Simulation summary

We ran r²SCAN on Lu_Sr in SrCaTe4 [P4/nbm] (25% Lu-doped) and found that its unit-cell edge length a is 6.944 Å, its cell length c is 8.127 Å, its doped-site bond distance d_avg, averaged over the 8 nearest neighbours is 3.181 Å and its lattice volume change on a per-atom basis is -2.314 %. When Al2InGaN4 [I-4] is calculated with r2SCANh, the calculated E_gap is 3.3 eV. We ran GGA-PBEsol on a (010)-oriented surface of InGa2Al2P5 [Cm] (3.9 Å thick layer) and found that its E_surf is 0.7 J m-2. We ran GGA-PBEsol on a neutral Zr vacancy in ZrIrIn5 [P4/mmm] (28-atom cell) and found that its N(E) within ~0.4 eV of EF is 0.366 states/eV per atom. We ran r²SCAN on Ti_Ag in L1₂-ordered Pt3Ag (on 1 of 8 sublattice sites) and found that its unit-cell edge length a is 3.962 Å, its doped-site bond distance d_avg, averaged over the 12 nearest neighbours is 2.756 Å and its lattice volume change on a per-atom basis is -0.418 %. We ran GGA-PBEsol on Co2Pt2Ni5 [C2/m] and found that its V/N is 12 Å^3/atom. We ran r2SCAN+rVV10 on Vac_S⁰ (next to 2 Re and 1 V) in V2ReMoS8 [Pmm2] (cell size N_atoms = 24) and found that its N(E) within ~0.4 eV of EF is 0.369 states/eV per atom. When Rb_Ba in BaPt3Cu2 [P6/mmm] (on 1 of 6 sublattice sites) is calculated with r²SCAN, the unit-cell edge length a is 5.519 Å, the cell length c is 4.091 Å, the doped-site bond distance d_avg, averaged over the 18 nearest neighbours is 3.351 Å and the lattice volume change on a per-atom basis is -0.242 %.